First-principles data

Calculations on an In atom (bonded to 5 O; to 6 O without the defect; 2.27 Å from the defect) at an O vacancy (charge 0; the missing O was bonded to 2 In, 1 Ga and 1 Zn; nearest metals Zn at 1.5 Å, Ga at 1.6 Å, In at 2.3 Å, In at 2.6 Å and Zn at 3.8 Å) in amorphous InGaZnO4 of low density (5.53 g/cm³) with r²SCAN (remark: not checked against measurements; a learned potential made the glass; with the core hole its sign may differ) yield an initial-state In 1s core-level binding energy shift relative to the In average in the defect-free film of 0.45 eV and an In 1s binding energy shift without final-state effects, relative to the same atom in the absence of the defect of 0.26 eV.